Calculated properties

InGaAl2N4 [P-42m], neutral In vacancy, 32-atom cell, from the pure elements | r2SCAN+rVV10 | formation energy: 5.92 eV
RuNiAl2 [P4/mmm] | DFT (PBE) | average DOS within approximately ±0.2 eV of the Fermi level: 0.346 states/eV per atom | average Fermi velocity: 5.341 10⁵ m/s
triclinic MoW2TaS8 [P1] | PBE+D3(BJ) | atomic volume: 17.5 Å^3/atom
monoclinic NbHf5C6 [C2/m] | DFT (PBE) | average DOS within approximately ±0.4 eV of the Fermi level: 0.188 states/eV per atom | G_H: 193.5 GPa | Young's modulus (Voigt–Reuss–Hill average): 462.0 GPa | Poisson's ratio (Voigt–Reuss–Hill average): 0.194 | polycrystalline P-wave velocity: 6.542 km s⁻¹ | polycrystalline shear wave velocity: 4.031 km s⁻¹